Simulation summary

Calculations on a single Ru adatom on the Ta(110) surface alloy with 25 at.% Au in the outermost layer with r²SCAN+rVV10 (remark: the added element's arrangement is assumed) yield a distance to the closest Ta atom at the transition state for the easiest surface hop of 2.27 angstrom, a vertical distance above the clean surface's outermost atom at the saddle of the minimum-barrier hop of 1.75 angstrom, a QTAIM (Bader) charge at the saddle point of the lowest-barrier hop of -0.59 e and an absolute value of the Hirshfeld-projected spin moment on the adatom, easiest-hop TS of 0.00 μB.